Calculated properties

zinc-blende CdTe (space group F-43m), (110) surface, 11.7 Å film
functional: hybrid DFT (HSE06)
conduction band minimum below the vacuum level: 3.76 eV
measured: CdTe (F-43m): electron affinity = 4.28 eV (p-type)

wurtzite GaN, (10-10) slab, thickness t = 5.6 Å
functional: Stillinger-Weber (force field)
surface energy σ: 2.09 J/m^2